{"formula": "Rh₃RuSc₄", "sg": "Pmmm", "xc": "r²SCAN", "Bader volume averaged over Sc sites [Å³]": 10.0, "Bader volume averaged over Ru sites [Å³]": 22.9, "Bader volume averaged over Rh sites [Å³]": 22.8}
{"formula": "K4Y3US8", "sg": "R-3m", "xc": "r2SCAN+rVV10", "Bader volume averaged over K sites [Å³]": 20.7, "Bader volume averaged over Y sites [Å³]": 14.7, "Bader volume averaged over U sites [Å³]": 21.2, "Bader volume averaged over S sites [Å³]": 33.4}
{"formula": "AsBa₂CuP", "sg": "Pmmn", "xc": "r2SCAN+rVV10", "Bader volume averaged over Ba sites [Å³]": 28.1, "Bader volume averaged over Cu sites [Å³]": 16.9, "Bader volume averaged over As sites [Å³]": 38.7, "Bader volume averaged over P sites [Å³]": 30.9}
{"formula": "Ni(H₂PO₄)₂·2H₂O", "sg": "P2₁/c", "xc": "r2SCAN+U+rVV10", "Bader volume averaged over Ni sites [Å³]": 9.0, "Bader volume averaged over H sites [Å³]": 1.4, "Bader volume averaged over P sites [Å³]": 2.8, "Bader volume averaged over O sites [Å³]": 15.5}
{"formula": "RbLaMo2O8", "sg": "P4/nnc", "xc": "r²SCAN", "Bader volume averaged over Rb sites [Å³]": 26.6, "Bader volume averaged over La sites [Å³]": 18.1, "Bader volume averaged over Mo sites [Å³]": 10.8, "Bader volume averaged over O sites [Å³]": 16.3}
{"formula": "Au₅Ta", "sg": "C2/m", "xc": "r²SCAN", "Bader volume averaged over Ta sites [Å³]": 13.9, "Bader volume averaged over Au sites [Å³]": 18.4}
{"formula": "Ca₂Cu₄LaSi₄", "sg": "Immm", "xc": "r²SCAN", "Bader volume averaged over Ca sites [Å³]": 13.6, "Bader volume averaged over La sites [Å³]": 21.8, "Bader volume averaged over Cu sites [Å³]": 17.4, "Bader volume averaged over Si sites [Å³]": 21.4}
{"formula": "PtSiZn", "sg": "Pnma", "xc": "r²SCAN", "Bader volume averaged over Pt sites [Å³]": 21.6, "Bader volume averaged over Zn sites [Å³]": 11.7, "Bader volume averaged over Si sites [Å³]": 11.2}
{"formula": "LaSi₃Y", "sg": "Cmcm", "xc": "r²SCAN", "Bader volume averaged over La sites [Å³]": 22.1, "Bader volume averaged over Y sites [Å³]": 17.0, "Bader volume averaged over Si sites [Å³]": 22.9}
{"formula": "IrRh₅", "sg": "Cmmm", "xc": "r²SCAN", "Bader volume averaged over Rh sites [Å³]": 13.5, "Bader volume averaged over Ir sites [Å³]": 15.2}
{"formula": "CoMnO₆Sr₂", "sg": "I4/mmm", "xc": "r2SCAN+U", "Bader volume averaged over Sr sites [Å³]": 15.1, "Bader volume averaged over Co sites [Å³]": 7.0, "Bader volume averaged over Mn sites [Å³]": 6.6, "Bader volume averaged over O sites [Å³]": 11.7}
{"formula": "CrMoNbO₆", "sg": "C2/c", "xc": "r2SCAN+U", "Bader volume averaged over Cr sites [Å³]": 7.6, "Bader volume averaged over Nb sites [Å³]": 8.8, "Bader volume averaged over Mo sites [Å³]": 10.7, "Bader volume averaged over O sites [Å³]": 11.9}
{"formula": "Ca₂O₈Pt₃", "sg": "C2/m", "xc": "r²SCAN", "Bader volume averaged over Ca sites [Å³]": 12.7, "Bader volume averaged over Pt sites [Å³]": 13.1, "Bader volume averaged over O sites [Å³]": 13.2}
{"formula": "FeNiY₂", "sg": "Amm2", "xc": "r²SCAN", "Bader volume averaged over Y sites [Å³]": 18.0, "Bader volume averaged over Fe sites [Å³]": 24.7, "Bader volume averaged over Ni sites [Å³]": 24.7}
{"formula": "Ba6Pt2IBr3", "sg": "C2/m", "xc": "r2SCAN+rVV10", "Bader volume averaged over Ba sites [Å³]": 30.6, "Bader volume averaged over Pt sites [Å³]": 43.5, "Bader volume averaged over I sites [Å³]": 48.6, "Bader volume averaged over Br sites [Å³]": 42.8}
{"formula": "Ac₂O₅Ru", "sg": "I4/m", "xc": "r²SCAN", "Bader volume averaged over Ac sites [Å³]": 21.6, "Bader volume averaged over Ru sites [Å³]": 12.8, "Bader volume averaged over O sites [Å³]": 14.8}
{"formula": "Sr2ScRh4Sb3", "sg": "P-4m2", "xc": "r²SCAN", "Bader volume averaged over Sr sites [Å³]": 18.5, "Bader volume averaged over Sc sites [Å³]": 12.0, "Bader volume averaged over Rh sites [Å³]": 23.5, "Bader volume averaged over Sb sites [Å³]": 24.8}
{"formula": "K2AgPbBr6", "sg": "P21/c", "xc": "r2SCAN+rVV10", "Bader volume averaged over K sites [Å³]": 22.2, "Bader volume averaged over Ag sites [Å³]": 18.2, "Bader volume averaged over Pb sites [Å³]": 22.7, "Bader volume averaged over Br sites [Å³]": 38.6}
{"formula": "Ag₂S₆Ti₂Zr", "sg": "P-31m", "xc": "r²SCAN", "Bader volume averaged over Ag sites [Å³]": 18.1, "Bader volume averaged over Zr sites [Å³]": 12.4, "Bader volume averaged over Ti sites [Å³]": 9.6, "Bader volume averaged over S sites [Å³]": 24.6}
{"formula": "Ba2CrTiO6", "sg": "I4/mmm", "xc": "r2SCAN+U", "Bader volume averaged over Ba sites [Å³]": 19.8, "Bader volume averaged over Cr sites [Å³]": 7.0, "Bader volume averaged over Ti sites [Å³]": 7.0, "Bader volume averaged over O sites [Å³]": 11.8}
{"formula": "Cs2Ag2TiSe4", "sg": "C222", "xc": "r2SCAN+rVV10", "Bader volume averaged over Cs sites [Å³]": 36.8, "Bader volume averaged over Ag sites [Å³]": 23.0, "Bader volume averaged over Ti sites [Å³]": 10.7, "Bader volume averaged over Se sites [Å³]": 35.0}
{"formula": "Cd₂Cl₃I", "sg": "C2/m", "xc": "r2SCAN+rVV10", "Bader volume averaged over Cd sites [Å³]": 16.6, "Bader volume averaged over I sites [Å³]": 42.1, "Bader volume averaged over Cl sites [Å³]": 30.7}
{"formula": "Pb2ScNbO6", "sg": "P21/c", "xc": "r²SCAN", "Bader volume averaged over Pb sites [Å³]": 19.6, "Bader volume averaged over Sc sites [Å³]": 8.2, "Bader volume averaged over Nb sites [Å³]": 8.8, "Bader volume averaged over O sites [Å³]": 12.9}
{"formula": "La₂PbPd₂", "sg": "P4/mbm", "xc": "r²SCAN", "Bader volume averaged over La sites [Å³]": 22.3, "Bader volume averaged over Pd sites [Å³]": 24.7, "Bader volume averaged over Pb sites [Å³]": 32.5}